amorphous InGaZnO4 of low density (5.53 g/cm³), Ga atom (bonded to 4 O; 2.89 Å from the defect) at an O vacancy (charge +2; the missing O was bonded to 2 Ga and 2 Zn; nearest metals Zn at 2.1 Å, Ga at 2.3 Å, Ga at 2.4 Å, Zn at 2.4 Å and Ga at 2.9 Å) | r2SCAN meta-GGA (remark: such values missed their lab check; a learned potential made the glass) | ⁷¹Ga quadrupolar coupling constant C_Q -20.2 MHz | ηQ 0.64
a-In–Ga–Zn–O with cation ratio In:Ga:Zn = 1:1:4, In atom (bonded to 6 O; 2.13 Å from the defect) at an O vacancy holding one H (charge -1; as H on metal; the missing O was bonded to 4 Zn; nearest metals Zn at 1.5 Å, Zn at 1.7 Å, In at 2.1 Å, Zn at 2.7 Å and Zn at 3.3 Å) | LAK on r2SCAN geometries (remark: such values missed their lab check, which had only other elements; a learned potential made the glass; it may ionize in a larger cell; metals trap two of the electrons, and in HSE06 such forms are almost never as stable as charge +1) | ¹¹⁵In nuclear quadrupole coupling constant (C_Q) 283 MHz
monoclinic ZrO2 (space group P21/c), Cu on Zr's site, charge 0, spin 1/2, about C1 symmetry, nucleus: Cu with 4 O at 1.81 to 1.89 Å, part of the defect, 3.07 Å from the atom with the most spin | PBEsol on HSE06 geometries (remark: not checked against measurements) | ⁶³Cu NQCC (eQV_zz/h) 74.1 MHz
Ir (space group Fm-3m), [111] compression with full transverse and shear relaxation | DFT (PBEsol) | true compressive stress at 0.8% compression 5.62 GPa | true compressive stress at 2% compression 14.6 GPa | true compressive stress at 4% compression 30.9 GPa | true compressive stress at 6% compression 48.5 GPa | true compressive stress at 8% compression 67.3 GPa